At the r2SCAN level, tetragonal Ag9Zn2Sn (space group P4/mmm, no. 123) shows a density of states at the Fermi level of 0.24 per eV per atom.